DFT results

## CH2F2 adsorbed on the Ir(211) surface
rev-vdW-DF2 results
F-C bond length within the adsorbate: 1.38 Å
C-H bond length within the adsorbate: 1.10 Å